alpha-quartz SiO2 (P3221, trigonal), potassium in an interstitial position (K_i), μ_tot(q = +1) = 0 μB, μ_tot(q = 0) = 1 μB by DFT-HSE06 (remark: one charge is never the lowest (negative U); one vibration describes it poorly; from an extrapolated curve; such barriers missed their lab check, and real ones can be far lower) → ΔE_b for electron capture, q = +1 (classical, from potential energy curves along the configuration coordinate) 0.77 eV, Marcus barrier height for electron trapping at the defect with charge +1 0.66 eV, ΔE_b for h⁺ capture (Marcus), initial charge state 0 1.35 eV
an O vacancy in amorphous In-Ga-Zn oxide (In:Ga:Zn = 1:1:2), mean over samples by HSE06 + transition-state theory with r2SCAN prefactors (remark: a learned potential made the glass; not checked against measurements) → log D (base 10, D in cm²/s) for the +2 charge state at 100 °C -18.2, log D (base 10, D in cm²/s) for the +2 charge state at 200 °C -14.7, log D (base 10, D in cm²/s) for the +2 charge state at 300 °C -12.4, log D (base 10, D in cm²/s) for the +2 charge state at 400 °C -10.8
gallium zinc oxide (amorphous, 1 Ga per 5 Zn), O atom (neighbours Ga at 1.84 Å (which has 3 O), Zn at 2.00 Å (4 O), Zn at 2.04 Å (4 O), Zn at 2.22 Å (4 O); 2.8 Å from the defect) at an O vacancy (charge +1; the missing O was bonded to 1 Ga and 2 Zn; nearest metals Ga at 1.8 Å, Zn at 1.9 Å, Zn at 2.0 Å, Zn at 3.2 Å and Ga at 3.2 Å) by LAK on r2SCAN geometries (remark: not checked against measurements; a learned potential made the glass; this form is never the stable one in HSE06) → oxygen-17 isotropic hyperfine coupling (HFC) -53.2 MHz, ¹⁷O hyperfine tensor eigenvalue closest to zero -41.1 MHz, intermediate-magnitude principal component of the oxygen-17 hyperfine interaction -41.2 MHz, largest-magnitude ¹⁷O A-tensor principal component -77.3 MHz
pristine GaN(10-10), surface N atom (bonded to 3 Ga, and to In of the adsorbate; level with the adsorbate-free surface's top heavy atom) beside reacted InMe3 (split into CH3In (on Ga and N), CH3 (on N) and CH3 (on Ga)), adsorbate coverage of 1.01 per nm² by HSE06 ΔSCF on r2SCAN+rVV10 geometries (remark: its lab check passed, but had no case like this; other products may be lower) → binding energy E_b of the nitrogen 1s level with respect to the vacuum level of the surface without adsorbates (calibrated to one measured line) 401.77 eV, N 1s BE shift from the substrate signal -0.02 eV